crystal, case, functional, remark, result
wurtzite-type GaN with yttrium substituted on 16.7% of the cation sites, "(0001) thin film under 0% biaxial strain, one quasirandom Ga40Y8N48 supercell", HSE06 on r2SCAN+rVV10 geometries, this method missed its lab check, calculated energy band gap (counting any defect levels) 3.16 eV
"Ca-substituted wurtzite Al0.67Sc0.33N, 12.5% on cation sites, with 4.17% of N sites vacant to compensate", "unstressed, one Al26Sc16Ca6N46 SQS, uniform polarity inversion across the flat-layer hexagonal state", HSE06 on r2SCAN+rVV10 geometries, -, calculated energy band gap (at the transition state) 2.08 eV
t-Hf0.5Zr0.5O2:Be (P42/nmc) with 3.12% Be on the cation sublattice and 1.56% charge-compensating V_O on the O sublattice, "on a (001) polar-phase template at 0% epitaxial strain, in its own energetically favored orientation, one Zr16Hf15BeO63 quasirandom configuration", r2SCAN+rVV10, "not checked against measurements; the tetragonal cell is distorted, and is tetragonal only on average", calculated energy band gap (counting any defect levels) 4.52 eV
rutile TiO2 with 2 Ti replaced by Ga and 2 interstitial lithium in a supercell of 8 formula units, "minimum-energy configuration among those examined, symmetry C2, at zero applied stress", DD-PBE0 on r2SCAN+rVV10 geometries, not checked against measurements; functionals give different forms of the rutile cell, calculated energy band gap 4.31 eV
wurtzite-type AlN with lutetium substituted on 25% of the cation sites, "zero external stress, single Al36Lu12N48 SQS cell, lowest-lying free (unconstrained) switching path found, 48-f.u. cell", HSE06 on r2SCAN+rVV10 geometries, -, calculated energy band gap (at the transition state) 4.16 eV
layered hexagonal (held flat) GaN with Sc on 16.7% of the cation sites, "clamped to the wurtzite phase's (0001) plane at 0% biaxial strain, one quasi-random Ga40Sc8N48 cell", HSE06 on r2SCAN+rVV10 geometries, this method missed its lab check, calculated energy band gap (counting any defect levels) 3.23 eV
"GaN (wurtzite), Zn content 12.5% and W content 4.17% of cation sites", "fully relaxed, single Ga40Zn6W2N48 SQS", r2SCAN+rVV10, the same calculation in HSE06 missed its lab check, calculated energy band gap (counting any defect levels) 1.19 eV
"(Mg, V) co-doped layered hexagonal AlN with 33.3% Mg and 16.7% V on the cation sites, layers held flat", "fully relaxed, single Al24Mg16V8N48 SQS", DFT-r2SCAN, the same calculation in HSE06 missed its lab check, calculated energy band gap (counting any defect levels) 0.71 eV
"monoclinic ZrO2, space group P21/c, doped with scandium (6.25% of cation sites) and containing 1.56% compensating oxygen vacancies", "fully relaxed, single Zr30Sc2O63 SQS", HSE06 on r2SCAN+rVV10 geometries, not checked against measurements, calculated energy band gap (counting any defect levels) 4.94 eV
"GaN (wurtzite), Mg content 12.5% and Zr content 12.5% of cation sites", "unstressed, one Ga36Mg6Zr6N48 SQS, uniform polarity inversion across the flat-layer hexagonal state", HSE06 on r2SCAN+rVV10 geometries, -, calculated energy band gap (at the transition state) 2.51 eV
polar o-HfO2 with 3.12% of the cations replaced by Mg and 1.56% of the O sites left vacant as compensation, "(111) thin film under -2% biaxial strain, one quasirandom Hf31MgO63 supercell", HSE06 on r2SCAN+rVV10 geometries, not checked against measurements, calculated energy band gap (counting any defect levels) 5.40 eV
"AlN (wurtzite), Ca content 16.7% and Sn content 16.7% of cation sites", "fully relaxed, single Al32Ca8Sn8N48 SQS", DFT-HSE06, this method missed its lab check, calculated energy band gap (counting any defect levels) 2.22 eV
"a stack of α-In2Se3-type In2S3 (fourfold side up), α-In2Se3-type In2S3 (fourfold side up) and α-In2Se3-type In2S3 (fourfold side down) (bottom to top) in AcBbA BaCcB CaAbC stacking", "sites lettered from the bottom, anions in capitals", HSE06 on r2SCAN+rVV10 geometries, "not checked against measurements; rough, as the gap is nearly or fully closed", calculated energy band gap 0.11 eV
polar o-Hf0.5Zr0.5O2 with 18.8% of the cations replaced by Fe and 4.69% of the O sites left vacant as compensation, "zero stress, single Hf13Zr13Fe6O61 SQS cell, homogeneous polarization switching with polar and spacer layers interchanged", HSE06 on r2SCAN+rVV10 geometries, includes an atom's hop to another site; an electronic state is unsure, calculated energy band gap (at the transition state) 3.34 eV
"orthorhombic antipolar Hf0.5Zr0.5O2 (space group No. 61, Pbca) containing silicon on 6.25% of its cation sites", "on a (111) polar-phase template at -3% epitaxial strain, in its own energetically favored orientation, one Hf15Zr15Si2O64 quasirandom configuration", HSE06 on r2SCAN+rVV10 geometries, not checked against measurements, calculated energy band gap (counting any defect levels) 5.32 eV
a 3-layer stack of WS2 in AbA CaC AcA stacking, "sites lettered from the bottom, anions in capitals", HSE06 on r2SCAN+rVV10 geometries, not checked against measurements, calculated energy band gap 1.79 eV
(011) boundary between two Pca21 HfO2 domains whose polarizations differ by 90° and meet head to tail, "a twin that exchanges b and c, by the operation (-a,c,b)", HSE06 on r2SCAN+rVV10 geometries, not checked against measurements, "calculated energy band gap (of a single domain, on the supercell's k-mesh) 6.10 eV; calculated energy band gap (with the walls, on the supercell's k-mesh) 5.64 eV; ΔEv (relative to single domain) 0.11 eV; CBM relative to the single-domain CBM -0.35 eV; size of the potential step across the wall 0.38 eV"
180° (100) wall between ferroelectric domains of Pca21 orthorhombic Hf0.5Zr0.5O2, "with the tetragonal pattern kept and the polar layers in register, cations ordered in planes that alternate along c", HSE06 on r2SCAN+rVV10 geometries, not checked against measurements, "calculated energy band gap (of a single domain, on the supercell's k-mesh) 5.62 eV; calculated energy band gap (with the walls, on the supercell's k-mesh) 5.33 eV; ΔEv (relative to single domain) 0.18 eV; CBM relative to the single-domain CBM -0.12 eV"
"(Ca, Ge) co-doped layered hexagonal AlN with 12.5% Ca and 12.5% Ge on the cation sites, layers held flat", "fully relaxed, single Al36Ca6Ge6N48 SQS", HSE06 on r2SCAN+rVV10 geometries, this method missed its lab check, calculated energy band gap (counting any defect levels) 2.97 eV
"polar o-ZrO2 with 6.25% of the cations replaced by La, placed by filling adjacent cation planes normal to its b axis in turn, and 1.56% of the O sites vacant for compensation", "stress-free Zr30La2O63 supercell, uniform polarization switching through the Pbcm phase, oxygen passing through the cation planes", HSE06 on r2SCAN+rVV10 geometries, -, calculated energy band gap (at the transition state) 4.67 eV
"orthorhombic antipolar Hf0.5Zr0.5O2 (space group No. 61, Pbca) containing magnesium on 3.12% of its cation sites and charge-balancing oxygen vacancies on 1.56% of its O sites", "on a (111) polar-phase template at +1% epitaxial strain, in its own energetically favored orientation, one Zr16Hf15MgO63 quasirandom configuration", HSE06 on r2SCAN+rVV10 geometries, not checked against measurements, calculated energy band gap (counting any defect levels) 5.38 eV
wurtzite GaN with Gd on 8.33% of the cation sites, "(0001) film at -1% biaxial strain, one quasi-random Ga44Gd4N48 cell, uniform polarization reversal through the layered hexagonal structure", HSE06 on r2SCAN+rVV10 geometries, 4f levels left out, calculated energy band gap (at the transition state) 3.11 eV
Pca2₁ Hf0.5Zr0.5O2 with La on 6.25% and P on 6.25% of the cation sites, "fully relaxed, single Hf14Zr14La2P2O64 SQS", DFT-HSE06, not checked against measurements; the polar phase is strongly distorted; a more distorted form of the stress-free polar phase is lower, calculated energy band gap (counting any defect levels) 5.36 eV
zinc-blende GaN doped with 6.25% Mg on the cation sublattice and compensated by 2.08% vacancies on the N sublattice, "fully relaxed, single Ga45Mg3N47 SQS", HSE06 on r2SCAN+rVV10 geometries, this method missed its lab check, calculated energy band gap (counting any defect levels) 1.68 eV